{"formula": "NbO-type tungsten mononitride", "xc": "r2SCAN+rVV10+SOC", "DOS within ~0.4 eV of E_F [states/eV per atom]": 0.270}
{"formula": "TiMo2TaSi4", "sg": "Pmm2", "xc": "r2SCAN", "DOS within ~0.4 eV of E_F [states/eV per atom]": 0.443}